Computed values

Formula	System	Functional	Remark	Isotropic part of the ⁴⁷Ti hyperfine tensor [MHz]	A_dip(⁴⁷Ti) (A∥ = A_iso + 2A_dip) [MHz]
anatase TiO2	copper on the titanium site, charge -2, spin 1/2, about C2v symmetry, nucleus: Ti with 6 O at 1.86 to 2.01 Å, 3.71 Å from the atom with the most spin, mean of 2 alike	PBEsol on HSE06 geometries	hardly checked against measurements for such a metal	-1.19	-0.62